Calculated properties

According to r2SCAN+rVV10, an isolated Zr adatom at a close-packed step edge of Ir(100) (remark: this method missed its lab check on barriers) has a hopping activation energy on the upper side of the step, on the terrace of 1.010 eV, an Ed for hopping along the lower side of the step edge of 0.676 eV, an interlayer hopping barrier Ea, upper step edge → lower terrace of 1.789 eV, an ES barrier for descent by hopping, E_saddle(step) − E_saddle(terrace) of 0.988 eV, a downhill exchange barrier at the step, from the upper edge of 1.514 eV and a ΔEES for the exchange mechanism, ETS(descent) − ETS(terrace) of 0.714 eV.